Computed values

Formula, System, Theory, Remark, Solute segregation energy to the lowest-energy site from a substitutional site in bulk Ru (negative if bound) [eV]
Mg at the Σ7 (21-30)[0001] symmetric tilt grain boundary in hcp Ru, one solute atom per 0.61 nm², DFT (PBEsol), the same calculation in r2SCAN missed its lab check, -1.71